Calculated properties

1. bixbyite In₂O₃, Au dopant on an In site (Au_In), lowest-energy configuration for each charge state: HSE06 hybrid DFT (remark: its two charges lie on unlike sites or axes; not checked against measurements) E(2+/0) - E_VBM 1.35 eV, pressure derivative of the (+2/0) level position above the valence-band maximum 15 meV/GPa, d(EC − ET)/dp, +2/0 level 22 meV/GPa
2. one N atom replacing one O atom in amorphous In-Ga-Zn oxide (In:Ga:Zn atomic ratio 2:1:1), in place of an O atom that had two Ga neighbors at 1.83 and 1.84 Å and one Zn neighbor at 2.03 Å: HSE06 hybrid DFT (remark: a learned potential made the glass; not checked against measurements, and a related check on crystals missed; one site in one model) E(1+/1-) - E_VBM 1.70 eV
3. W on Mo's site beside an adatom of H in free-standing monolayer 2H-MoSe2: rev-vdW-DF2 (remark: the same atoms are lower as another defect; such values missed their lab check) E(1+/0) - E_VBM 0.69 eV, donor ionization energy (1+/0) 0.81 eV, position of the +1/0 defect transition level relative to E_vac -4.85 eV, acceptor ionization energy (0/1-) 1.30 eV, E_CBM - E(0/1-) 0.19 eV, position of the 0/-1 defect transition level relative to E_vac -4.23 eV
4. molybdenite (MoS₂) [P6₃/mmc], Bi dopant on a S site (Bi_S): HSE06 hybrid DFT (remark: spin-orbit coupling matters here, and is left out; not checked against measurements) acceptor ionization energy (0/1-) 0.21 eV, E_CBM - E(0/1-) 1.24 eV
5. HfO₂ [Pca2₁], pair made of an O vacancy and a F dopant on an O site (V_O–F_O), lowest-energy configuration for each charge state: r2SCAN meta-GGA (remark: not checked against measurements) E(1+/0) - E_VBM 4.22 eV, pressure derivative of the (+1/0) level position above the valence-band maximum 5 meV/GPa, d(EC − ET)/dp, +1/0 level 6 meV/GPa
6. β-Si₃N₄, pair made of a N vacancy and a Ge dopant on a Si site (V_N–Ge_Si), N site type: 3 × Si at mean 1.73 Å, spin polarization 0 μB at q = +3 and 1 μB at q = +2: HSE06 hybrid DFT (remark: one charge is never the lowest (negative U)) E(3+/2+) - E_VBM 0.58 eV, E_CBM - E(3+/2+) 5.19 eV
7. monoclinic ZrO2 [P21/c], Rh on Zr's site, net spin 1 μB at charge 0 and 0 μB at charge -1: r2SCAN meta-GGA (remark: this method missed its lab check) acceptor ionization energy (0/1-) 1.34 eV, E_CBM - E(0/1-) 2.81 eV
8. YAl₃N₄ [Cm], Sn dopant on an Al site (Sn_Al), atomically ordered alloy, substitution at the 2a Wyckoff site, 4 neighbouring N atoms, average site–N distance 1.96 Å: DD-RSH-CAM (remark: this method missed its lab check) E(1+/1-) - E_VBM 3.30 eV, E_CBM - E(1+/1-) 0.97 eV
9. ferroelectric LiNbO₃ [R3c], Ru dopant on a Li site (Ru_Li): HSE06 hybrid DFT (remark: less sure for a partly filled d or f shell; a charge may not be stable; an unsure finite-size correction; the carriers may be the host's own; the host's gap is unsure) E(7+/6+) - E_VBM 0.19 eV, E_CBM - E(7+/6+) 5.04 eV
10. zincblende GaAs [F4̄3m], Ca dopant on a Ga site (Ca_Ga): DD-RSH-CAM (remark: a lower state may be missing; spin-orbit coupling matters here, and is left out; may be too deep; this method missed its lab check) acceptor ionization energy (0/1-) 0.37 eV, E_CBM - E(0/1-) 1.20 eV
11. sinoite (Si₂ON₂), F dopant on a N site (F_N): DD-RSH-CAM (remark: the host's gap may be too wide) E(2+/0) - E_VBM 3.76 eV, E_CBM - E(2+/0) 4.35 eV
12. alpha-quartz SiO₂ [P3₂21], Ce dopant on a Si site (Ce_Si): G₀W₀@r2SCAN + r2SCAN relaxation energies (remark: less sure for a partly filled d or f shell; the carriers may be the host's own; a charge may not be stable; the host's gap may be too narrow; not converged with the cell's size; not checked against measurements) E(1+/0) - E_VBM 1.18 eV
13. 3C-SiC [F-43m], Ni on Si's site: HSE06 hybrid DFT (remark: less sure for a partly filled d or f shell; this method missed its lab check) E(1+/0) - E_VBM 0.50 eV, donor ionization energy (1+/0) 1.73 eV, acceptor ionization energy (0/1-) 0.94 eV, E_CBM - E(0/1-) 1.29 eV
14. ZnTe [F4̄3m], Ta interstitial (Taᵢ): G₀W₀@r2SCAN + r2SCAN+rVV10 relaxation energies (remark: a lower state may be missing; spin-orbit coupling matters here, and is left out; less sure for a partly filled d or f shell; a charge may not be stable; not converged with the cell's size; not checked against measurements) acceptor ionization energy (0/1-) 2.48 eV
15. InGaZnO₄ [P2/m], pair made of interstitial O and a Si dopant on a Ga site (Oᵢ–Si_Ga), ordered cation sublattice, most stable configuration taken separately for each charge state: DD-r2SCAN (remark: not checked against measurements) E(1+/1-) - E_VBM 2.61 eV, pressure derivative of the (+1/-1) level position above the valence-band maximum -11 meV/GPa, d(EC − ET)/dp, +1/-1 level 34 meV/GPa
16. rutile GeO₂, Zn dopant on a Ge site (Zn_Ge), lowest-energy configuration for each charge state: r2SCAN meta-GGA (remark: not checked against measurements) E(1-/2-) - E_VBM 0.61 eV, pressure derivative of the (-1/-2) level position above the valence-band maximum 15 meV/GPa, d(EC − ET)/dp, -1/-2 level 37 meV/GPa